rMS-RPBEl run on Ta2WMoSe8 (P-6m2), point defect Sb_Se (site 2 of 4), 1 in 32 (remark: doubtful: it includes the strain energy of another functional's geometry) finished: substitution energy = 1.98 eV
HSE06 run on Sc2SbS (R-3m), O substituting for S, 1 in 7 (remark: doubtful: it includes the strain energy of another functional's geometry) finished: substitution energy = -0.15 eV
HSE06 run on Ti4AuIn3 (P4/mmm), Zn substituting for In (site 2 of 2), 1 in 12 (remark: doubtful: it includes the strain energy of another functional's geometry) finished: substitution energy = 0.19 eV
HSE06 run on TaNi4Cu (F-43m), point defect Fe_Ni, 1 in 16 (remark: doubtful: it includes the strain energy of another functional's geometry) finished: substitution energy = -0.40 eV
N12 run on NbAu2 (P6/mmm), point defect Zn_Nb, 1 in 9 (remark: doubtful) finished: substitution energy = 0.91 eV
PBEsol run on Th2N2Se (P-3m1), point defect Sb_Se, 1 in 6 finished: substitution energy = 3.40 eV
r²SCAN+SOC run on Nb4IrPd3Si4 (Pm), point defect Ge_Si (site 4 of 4), 1 in 8 finished: substitution energy = 0.82 eV
PET-OMAD-S (machine-learned potential) run on GeSi2C3 (Cm), point defect B_Si (3-fold site), 1 in 12 finished: substitution energy = 0.60 eV
r2SCAN run on Ti3CN2 (P2_1/m), point defect Ge_C, 1 in 4 finished: substitution energy = 4.96 eV
HSE06 run on Tl3TeO3F3 (R3), Cd substituting for Tl (next to 3 F and 3 O), 1 in 9 finished: substitution energy = 0.14 eV
GAM run on Ba2CuZn (P63/mmc), Cd substituting for Cu, 1 in 8 (remark: doubtful: it includes the strain energy of another functional's geometry) finished: substitution energy = -0.06 eV
r²SCAN+rVV10 run on MgAg2SnSe4 (I-42m), point defect Cd_Ag, 1 in 10 finished: substitution energy = -0.34 eV
HSE06 run on RbBaBr3 (Pmmn), Ca substituting for Rb, 1 in 6 finished: substitution energy = 1.13 eV
SCAN run on TiMoMn4 (F-43m), point defect Nb_Ti, 1 in 4 (remark: doubtful: it includes the strain energy of another functional's geometry) finished: substitution energy = 0.45 eV
r2SCAN run on Ge2N2O (Cm), point defect Ti_Ge, 1 in 12 finished: substitution energy = -3.17 eV
MACE-MPA-0 (machine-learned potential) run on Ti4NiCu (P4/mmm), point defect Mn_Ni, 1 in 4 finished: substitution energy = 0.51 eV
MS1 run on SrRh6Ge3Si (P-6m2), point defect Sb_Si, 1 in 6 (remark: doubtful: it includes the strain energy of another functional's geometry) finished: substitution energy = 1.38 eV
r²SCAN+rVV10 run on Hf2MnRh (P4/mmm), point defect Cr_Mn, 1 in 8 finished: substitution energy = 0.77 eV
PBEsol run on L12 TiPt3 (Pm-3m), As substituting for Pt, 1 in 24 finished: substitution energy = 2.41 eV
r²SCAN+rVV10 run on 6R-tantalum diselenide, point defect Cr_Ta (site 1 of 2), 1 in 8 (remark: doubtful: it includes the strain energy of another functional's geometry) finished: substitution energy = 0.32 eV
r²SCAN+rVV10 run on Sc3Ir2Ni (P-3m1), Co substituting for Ir (site 2 of 3), 1 in 12 finished: substitution energy = 1.66 eV
r2SCAN run on D022 titanium trialuminide (I4/mmm), vanadium dopant on an Al site (site 2 of 2), 1 in 27 finished: substitution energy = 1.21 eV
PET-OMAD-S (machine-learned potential) run on NbPd2 (Immm), point defect In_Nb, 1 in 9 finished: substitution energy = 0.46 eV
HSE06 run on Ba2Au3CuAs4 (C222), P substituting for As (site 3 of 3), 1 in 12 finished: substitution energy = 0.14 eV